Fe₂NiGa [F-43m] by r2SCAN → average vacancy-set energy 0.63 eV
IrCdIn [Pmmm] by r2SCAN → modulus of rigidity 54 GPa, Young modulus 142 GPa
As₂Te₂S [R-3m], Alᵢ defect by the study of a defect (r2SCAN+rVV10, against HSE06's band edges) → defect formation energy for a midgap Fermi level, minimized over the allowed atomic chemical potentials 1.77 eV, interstitial formation energy at mid-gap (elemental reference) -0.92 eV
ZrTaNi6 [Pmma] by r2SCAN → calculated energy band gap 0.00 eV
CaNbO₄ [P2₁/c] by HSEsol → calculated energy band gap 4.23 eV
Mo2NiB2 [Immm], (112) surface, no spin by r2SCAN → surface energy σ 3.09 J/m²
ErCu4Be [R3m], (20-25) surface by r2SCAN → surface energy σ 1.80 J/m²
alpha-ZrW₂O₈, Liᵢ defect by r2SCAN, against HSE06's band edges → depth of the donor charge transition level from the CBM 1.11 eV, deepest defect energy level (above the VBM or below the CBM, whichever is closer) 1.11 eV
AgCuCdSiTe₄ [I-4] by a search for surface states (r2SCAN) (remark: may differ on a face or cut of like energy) → calculated surface electronic gap from a semilocal exchange-correlation functional 0.62 eV
Sr26LuO27 [Fm-3m] by r2SCAN0 → ΔE_f -2.95 eV per atom
Gd₃Ni₂Ga₉ [Immm] by r2SCAN → modulus of rigidity 61 GPa, Young modulus 150 GPa
zinc-blende BP [F-43m] by r2SCAN's harmonic phonons → ΔE_g(ZPR) at fixed lattice constants with r²SCAN phonons -109 meV, band gap renormalization at 300 K (fixed lattice, r2SCAN phonons) -127 meV
Sc₄InN₃ [P6₃/mmc] by r2SCAN+rVV10 → theoretical density 4.96 g cm⁻³, decomposition energy ΔE_d (compound minus competing phases) 0 meV/atom, E_coh per atom 6.07 eV per atom, DOS(E_F) 0.24 per eV per atom
MoRu2 [C2/m], (20-1) surface by r2SCAN → r2SCAN E_ad(H₂O) -0.71 eV, r2SCAN E_ad(NH₃) -1.06 eV, r2SCAN adsorption energy difference (H₂O minus NH₃) 0.345 eV
Ca3SiBr2 [Immm] by r2SCAN+rVV10 → ΔE_f -1.42 eV per atom
ScZrSn [P6₃/mmc] by r2SCAN → bulk modulus 96 GPa